DFT results

Formula, Symmetry, System, Functional, Result
Si, Fd-3m, "ordered substitutional alloy with As occupying 1/32 of the Si sites, modeled as electrically neutral Si31As in a I-43m cell", r2SCAN meta-GGA, lattice constant a_avg expressed for the parent unit cell 5.440 angstrom; volume change per As atom relative to the pure host 0.0 Å³
GaAs, F-43m, "ordered substitutional alloy with Si occupying 1/8 of the Ga sites, modeled as electrically neutral Ga7SiAs8 in a F-43m cell", RPBE, lattice constant a_avg expressed for the parent unit cell 5.821 angstrom
AlN, P6_3mc, "ordered substitutional alloy with As occupying 1/8 of the N sites, WZ structure, P3m1 Al8N7As cell, charge state q = 0", r2SCAN meta-GGA, lattice constant a_avg expressed for the parent unit cell 3.222 angstrom; average lattice constant ⟨c⟩ in terms of the host cell 5.145 angstrom; volume change per As atom relative to the pure host 18.8 Å³
GaN, P63mc, "ordered alloy with Si on 1 of 8 N sites, wurtzite structure, neutral Ga8N7Si cell of symmetry P3m1", r2SCAN meta-GGA, lattice constant a_avg expressed for the parent unit cell 3.271 angstrom; average lattice constant ⟨c⟩ in terms of the host cell 5.414 angstrom; volume change per Si atom relative to the pure host 17.9 Å³